KMoO3 [Pm-3m], compare: mixture by RPBE against the same mixture relaxed again -> RPBE reaction energy for formation from the competing phases 133 meV/atom
TiMg₂N₂F₂ [R-3m, No. 166] by r²SCAN -> magnetic moment per atom 0.0 μ_B/atom